First-principles data

cubic MgMo2O4 [No. 227] by PBEsol+DMFT → largest lasting moment of a d shell in the paramagnet 0.404 μB, largest instantaneous moment of a d shell 1.775 μB, mass enhancement of the quasiparticles 1.501
trigonal Rb2LiIrI6 [No. 164], at 4 gigapascals by DFT (LDA) → calculated band gap 0.90 eV
tetragonal Ta2W2Al [No. 139], using the Ta2W2Cu cell parameters by DFT-PBEsol → lowest optical phonon at the zone centre (negative if imaginary) 99.90 cm⁻¹
monoclinic NaCd2GaSe3S [No. 8] by WC (remark: doubtful: it includes the strain energy of another functional's geometry) → energy of formation -0.70 eV per atom
GaRh3 [I4/mmm] by hybrid DFT (HSE06) → volume 13.6 Å³ per atom
trigonal VTi2SiC4 [No. 156] by r2SCAN+SOC → volume 11.9 Å³ per atom
orthorhombic La2NiGe3 [No. 25] by DFT-PBEsol → bulk modulus 87 GPa
W3Ti [P4/mmm] by DFT-PBEsol → bulk modulus 267 GPa